Computed values

| crystal | case | theory | remark | ¹⁷O QCC (C_Q) [MHz] | asymmetry parameter of the nuclear quadrupole interaction |
|---|---|---|---|---|---|
| amorphous indium gallium zinc oxide with an atomic ratio of In:Ga:Zn = 1:3:2 | O atom (bonded to 2 Ga and 1 Zn; 2.84 Å from the defect) at interstitial H (charge +1; as a hydroxyl; nearest metals Zn at 2.2 Å, Zn at 2.4 Å, Ga at 2.4 Å, Zn at 2.5 Å and Zn at 2.5 Å) | r²SCAN | such values missed their lab check; a learned potential made the glass | 4.50 | 0.42 |